Simulation summary

Task: estimate the r2SCAN meta-GGA result for off-center Cl on Al's site in Al2La (Fd-3m).
Answer: defect relaxation volume (192-site supercell) 10.7 Å³, nearest defect atom–Al distance 2.64 angstrom, Δr(Cl), displacement of the defect atom from the site centre 0.68 angstrom and Bader charge on the Cl point-defect atom -0.95 e

Q: What does ωB97M-V//ωB97X-D3(BJ) give for the gas-phase dissociative electron attachment e⁻ + MoCpMe(CO) → MoCp(CO)⁻ + CH3 (remark: not checked against measurements; a ground state's spin is unsure)?
A: The 0 K thermochemical threshold energy is 1.70 eV.

Q: What does scalar-relativistic r²SCAN give for the isolated neutral Al–Pt diatomic system (lowest-energy state found, ratio of the interatomic potential to the unscreened nuclear repulsion) (remark: not checked against measurements)?
A: The screening function Φ(R = 0.25 Å) is 0.163, the screening function Φ(R = 0.3 Å) is 0.125, the screening function Φ(R = 0.35 Å) is 0.0980, the screening function Φ(R = 0.4 Å) is 0.0781, the screening function Φ(R = 0.45 Å) is 0.0626 and the screening function Φ(R = 0.5 Å) is 0.0504.

Task: estimate the LAK on r²SCAN geometries result for an O atom (neighbours In at 2.01 Å (which has 5 O), In at 2.07 Å (5 O), In at 2.08 Å (6 O); 2.83 Å from the defect) at an O vacancy (charge 0; the missing O was bonded to 3 In; nearest metals In at 1.7 Å, In at 1.8 Å, In at 2.2 Å, In at 3.2 Å and Ga at 3.6 Å) in amorphous In-Ga-Zn oxide (In:Ga:Zn = 3:1:1) (remark: such values missed their lab check; a learned potential made the glass).
Answer: oxygen-17 quadrupolar coupling C_Q 4.08 MHz and EFG tensor asymmetry 0.76

Task: estimate the HSE06 + Boltzmann transport with a constant mean free path result for antiperovskite Ni₃InN (after r2SCAN structural relaxation) (remark: not checked against measurements).
Answer: three-axis average of the transverse orbital MR at a field-mean free path product of 100 T nm 0.86 %, three-axis average of the transverse orbital MR at a field-mean free path product of 1000 T nm 54 %, orbital LMR at B × MFP = 100 T nm (mean of three axes) 0.32 % and orbital LMR at B × MFP = 1000 T nm (mean of three axes) 5.1 %

Task: estimate the HSE06 hybrid DFT result for Cr on Pt's site in free-standing monolayer 1T-PtSe2.
Answer: favoured charge state q for EF in the middle of the gap -1 e, highest thermodynamically stable charge state 0.00 e and lower end of the range of stable charges -1 e

Q: What does transition-state theory on r²SCAN+rVV10 give for the reaction Hf-N + NH3 → Hf-NH2 + H-N of one molecule with one Hf-N bond in Hf₂Si₂O₅N₂ glass (for one representative 2.33 Å Hf–N bond, attacked Hf coordinated by 6 O and 1 N, leaving N by 1 Si and 3 Hf, at 90°, 101° and 114° to the breaking bond) (remark: not checked against measurements; a learned potential made the glass; other bonds change too; the search is unsure in glasses with a metal; includes the molecule's move from another atom, where it may react more easily; no tunnelling or back reaction)?
A: The intrinsic rate constant at 400 °C with the molecule in place at the bond (log10 of the value in s⁻¹) is 3.3 and the intrinsic rate constant at 900 °C with the molecule in place at the bond (log10 of the value in s⁻¹) is 7.2.

Task: estimate the LAK + Landauer transport result for the Si-rich antiphase boundary on (0 0 1) with displacement vector 1/3[0 0 -1] in C11b MoSi2 (remark: the same calculation in r2SCAN missed its lab check on pure metals' clean boundaries; sensitive to the cell, as the crystal has few channels).
Answer: area-normalized resistance 2.89 fΩ m², mean electron reflection probability 23.0 % and area-normalized Landauer conductance 0.07949 ×10¹⁵ S/m²

Task: estimate the optB88-vdW//rev-vdW-DF2 result for Hf(NH) adsorbed on the Hf/N-terminated HfN(100) surface (remark: the same calculation in rev-vdW-DF2 missed its lab check; the program warned about an electronic state).
Answer: formation energy relative to Hf(s), NH₃(g) and H₂(g) -0.20 eV

Task: estimate the r2SCAN meta-GGA result for an In atom (bonded to 5 O and 1 H; to 6 O without the defect; 1.83 Å from the defect) at interstitial H (charge -1; as H on metal; nearest metals Zn at 1.6 Å, In at 1.8 Å, Zn at 3.0 Å, Ga at 3.2 Å and In at 3.3 Å) in amorphous InGaZnO₄ cooled from the melt at 270 K/ps (remark: such values missed their lab check, which had only other elements; a learned potential made the glass; usually not the lowest form at this charge; includes a lasting rearrangement of the glass).
Answer: ¹¹⁵In C_Q 169 MHz and EFG tensor asymmetry 0.40

Task: estimate the HSE06 on r²SCAN geometries result for an In atom (bonded to 6 O; 3.01 Å from the defect) at an O vacancy holding one H (charge -1; as H on metal; the missing O was bonded to 3 In; nearest metals In at 1.5 Å, In at 2.1 Å, In at 2.4 Å, Zn at 2.4 Å and In at 3.6 Å) in amorphous In-Zn-O with In:Zn = 2:1 (remark: such values missed their lab check, which had only other elements; a learned potential made the glass; it may ionize in a larger cell; metals trap two of the electrons, and in HSE06 such forms are almost never as stable as charge +1; includes a lasting rearrangement of the glass).
Answer: ¹¹⁵In C_Q 137 MHz

Task: estimate the GGA-PBEsol result for wurtzite AlN with La on 8.33% of the cation sites (stress-free, one quasi-random Al44La4N48 cell, single domain) (remark: not checked against measurements).
Answer: elastic tensor component C11 313 GPa, elastic tensor component C12 132 GPa, elastic tensor component C13 108 GPa, elastic tensor component C33 310 GPa and elastic tensor component C44 89 GPa

Q: What does ωB97X-D3(BJ) give for an intermediate of the gas-phase ligand exchange Ir(acac)(CO)2 + BCl3 → IrCl(CO)2 + BCl2OC(CH3)(CHC(CH3)(O)) (singlet, with both the old and the new bonds; acac: acetylacetonate)?
A: The r(Ir–O) of the scissile bond is 2.09 angstrom, the Mayer bond order of the reaction's scissile Ir–O bond is 0.33, the r(B–Cl) of the scissile bond is 2.04 angstrom, the Mayer bond order of the reaction's scissile B–Cl bond is 0.74, the Ir–Cl distance (bond formed in the reaction) is 2.39 angstrom and the MBO of the Ir–Cl bond that forms in the reaction is 0.49.

Task: estimate the DFT-LDA result for Ga-doped wurtzite Al₀.₇₅Sc₀.₂₅N with Ga on 8.33% of cation sites ((0001) film, 0% biaxial strain, Al₃₂Sc₁₂Ga₄N₄₈ SQS cell, homogeneous polarization switching via the h-BN-like structure) (remark: the same calculation in r2SCAN+rVV10 missed its lab check; real films switch at far lower fields).
Answer: forward intrinsic coercive field (maximum-slope estimate from the switching path) 25.4 MV/cm and backward intrinsic coercive field (maximum-slope estimate from the switching path) 24.8 MV/cm

Task: estimate the r2SCAN meta-GGA result for phosphorus impurity at the CSL Σ3 (112)[11̄0] symmetric tilt boundary in face-centred cubic iridium (substitutional at an Ir site 0.5 Å from the GB plane, one solute per 0.72 nm²) (remark: this method missed its lab check).
Answer: dopant or impurity segregation energy, bulk Ir substitutional site as zero (negative if trapped) -1.04 eV

Q: What does r²SCAN+rVV10 give for the reaction benzotriazole → C6H4N3* + H* (by C-H scission) on bare Ru(0001) (1.01 nm² cell)?
A: The atoms-in-molecules (AIM) charge of the reacting Ru atom at the transition state is 0.08 e, the atoms-in-molecules (AIM) charge of the reacting C atom at the transition state is -0.19 e and the atoms-in-molecules (AIM) charge of the reacting H atom at the transition state is -0.03 e.

Task: estimate the HSE06 hybrid DFT result for Zn and Mo co-doped wurtzite GaN (12.5% and 4.17% of cation sites, respectively) (fully relaxed, single Ga₄₀Zn₆Mo₂N₄₈ SQS) (remark: the same calculation in r2SCAN+rVV10 missed its lab check).
Answer: εxx^∞ (x ⊥ c) 5.49 and ε∞ parallel to c 5.72

Q: What does ωB97M-V//ωB97X-D3(BJ) give for gaseous Al(EtCp)Me (name: (ethylcyclopentadienyl)(methyl)aluminium) (remark: not checked against measurements)?
A: The vertical ionisation energy (VIE) is 5.88 eV, the adiabatic IP is 4.77 eV, the electron affinity (vertical) is 0.31 eV, the AEA with rearrangement upon electron attachment is 1.11 eV and the VDE of the anion after isomerisation is 2.06 eV.

Q: What does transition-state theory on rev-vdW-DF2//r²SCAN+rVV10 give for the reaction N-Hf(NMe2)3* + NH3 → N-Hf(NH2)(NMe2)2* + HNMe2 (co-reactant's ligand exchange; following N-H* + Hf(NMe2)4 → N-Hf(NMe2)3* + HNMe2; the grafted Hf is bonded to one NH and one NH2 of the surface) on β-Si₃N₄(0001) surface with 6.0 NH₂/nm² and 6.0 NH/nm² (1.50 nm² slab cell) (remark: r2SCAN+rVV10 missed its lab check on barriers)?
A: The log k (base 10, s⁻¹) referenced to the adsorbed state, T = 300 °C is 6.3 and the log k (base 10, s⁻¹) referenced to the adsorbed state, T = 400 °C is 7.3.

Task: estimate the r2SCAN meta-GGA result for the F-O complex (off-center substitutional F at the Mo site, interstitial O) in cubic Mo (Im3̄m) (108-site supercell, F–O distance 2.43 Å, no shared host neighbors, F coordinated by 5 Mo and O by 5 Mo) (remark: not checked against measurements; may include binding to the vacancy beside F; the interaction reaches far, so further shells and periodic images may matter).
Answer: Eb (positive if bound) 2.653 eV

Task: estimate the B2GP-PLYP-D3(BJ)//ωB97X-D3(BJ) result for the gas-phase ion-pair formation e⁻ + SnEt3Cl → SnEt2Cl⁻ + C2H5⁺ + e⁻ (remark: not checked against measurements).
Answer: 0 K thermochemical threshold energy 8.51 eV

Q: What does r²SCAN+rVV10 give for a free-standing (100) slab of nonpolar orthorhombic (Pbcn) ZrO₂ with 6 cation layers (indexed using lattice parameters 5.0, 5.6 and 5.2 Å, applied biaxial strain of +3%, nothing adsorbed) (remark: not checked against measurements; the Pbcn crystal isn't quite a minimum)?
A: The cation interlayer distance d_1,2, counted from the surface and averaged over the two sides of the slab is 2.430 angstrom, the cation interlayer distance d_2,3, counted from the surface and averaged over the two sides of the slab is 2.447 angstrom and the cation interlayer distance d_3,4, counted from the surface and averaged over the two sides of the slab is 2.442 angstrom.

Task: estimate the ωB97M-V//ωB97X-D3(BJ) result for the reaction MoFCl₂⁺(g) → MoFCl(g) + Cl⁺(g) (remark: not checked against measurements).
Answer: fragmentation energy at 0 K 7.86 eV

Q: What does r2SCAN meta-GGA give for an O atom (neighbours Zn at 2.04 Å (which has 4 O), In at 2.09 Å (4 O), In at 2.21 Å (6 O), In at 2.26 Å (6 O); 3.61 Å from the defect) at an O vacancy (charge +1; the missing O was bonded to 2 In and 1 Zn; nearest metals In at 2.0 Å, Zn at 2.1 Å, In at 2.2 Å, In at 3.1 Å and In at 3.3 Å) in amorphous In-Zn oxide (In:Zn = 1:1) (remark: not checked against measurements; a learned potential made the glass; it may ionize in a larger cell; this form is never the stable one in HSE06)?
A: The Fermi contact coupling A_iso of ¹⁷O is -27.4 MHz, the ¹⁷O hyperfine coupling Axx (smallest-magnitude principal value) is -20.2 MHz, the ¹⁷O hyperfine principal value (intermediate in magnitude) is -20.3 MHz and the oxygen-17 principal hyperfine parameter A of largest magnitude is -41.6 MHz.